Simulation summary

trigonal Ga$_{4}$N$_{3}$P (No. 156) by r²SCAN => near-Fermi-level density of states (DOS, window half-width ≈ 0.4 eV) 0.049 states/eV per atom
FeB (Cmcm), Cr substituting for Fe, 25% Cr by PBE => near-Fermi-level density of states (DOS, window half-width ≈ 0.4 eV) 0.699 states/eV per atom, spin polarisation in the vicinity of the Fermi level -13.19 %, net spin magnetic moment per cell 4.872 Bohr magnetons, highest spin magnetic moment among all atomic sites 1.501 Bohr magnetons
GeSi2C2Sn (P3m1) by PW91 => near-Fermi-level density of states (DOS, window half-width ≈ 0.4 eV) 0.133 states/eV per atom
C15 Mo$_{2}$Zr (No. 227), molybdenum-site niobium (NbMo), with 25% niobium by revTPSS => near-Fermi-level density of states (DOS, window half-width ≈ 0.4 eV) 0.771 states/eV per atom
hexagonal Ti$_{2}$P (No. 189), neutral phosphorus vacancy (VP) (site 2 of 2), calculated in a cell of 27 atoms by LDA (remark: doubtful) => near-Fermi-level density of states (DOS, window half-width ≈ 0.4 eV) 0.725 states/eV per atom
A15 Nb3Sn (Pm-3n), neutral Sn vacancy, 32-atom cell by r²SCAN (remark: doubtful: the average over energy may be far from the value at the Fermi level itself, and can even change the other way) => near-Fermi-level density of states (DOS, window half-width ≈ 0.4 eV) 1.104 states/eV per atom
trigonal Rh$_{2}$Ru (No. 164) by PBE => near-Fermi-level density of states (DOS, window half-width ≈ 0.4 eV) 1.101 states/eV per atom
B1 zirconium(III) nitride, nitrogen-site carbon (CN), substituted fraction x = 1/16 by PBEsol => near-Fermi-level density of states (DOS, window half-width ≈ 0.4 eV) 0.309 states/eV per atom
orthorhombic Nb$_{5}$TaP$_{6}$ (No. 44) by r²SCAN => near-Fermi-level density of states (DOS, window half-width ≈ 0.4 eV) 0.216 states/eV per atom
hexagonal SnMo$_{2}$TaSe$_{8}$ (No. 187) by LDA => near-Fermi-level density of states (DOS, window half-width ≈ 0.4 eV) 0.363 states/eV per atom
cubic Bi$_{2}$K (No. 227), bismuth-site antimony (SbBi), substituted fraction x = 1/16 by vdW-DF-cx (remark: doubtful: the k-mesh, or the interpolation on it, may be too coarse) => near-Fermi-level density of states (DOS, window half-width ≈ 0.4 eV) 0.293 states/eV per atom
Fe8CN (Fm-3m), Ni substituting for Fe (14-fold site), 12.5% Ni by LAK => near-Fermi-level density of states (DOS, window half-width ≈ 0.4 eV) 0.598 states/eV per atom, spin polarisation in the vicinity of the Fermi level -59.59 %, net spin magnetic moment per cell 20.16 Bohr magnetons, highest spin magnetic moment among all atomic sites 3.134 Bohr magnetons
orthorhombic WSnO$_{5}$ (No. 51), oxygen-site hydrogen (HO) (site 1 of 5), with 10% hydrogen by rev-vdW-DF2 => near-Fermi-level density of states (DOS, window half-width ≈ 0.4 eV) 0.168 states/eV per atom
hexagonal RuMo (No. 187), molybdenum-site chromium (CrMo), substituted fraction x = 1/18 by r²SCAN => near-Fermi-level density of states (DOS, window half-width ≈ 0.4 eV) 0.913 states/eV per atom
NbW2CN2 (P-6m2), neutral W vacancy, 24-atom cell by r²SCAN => near-Fermi-level density of states (DOS, window half-width ≈ 0.4 eV) 0.213 states/eV per atom
gamma-TiAl (P4/mmm) by rSCAN => near-Fermi-level density of states (DOS, window half-width ≈ 0.4 eV) 0.795 states/eV per atom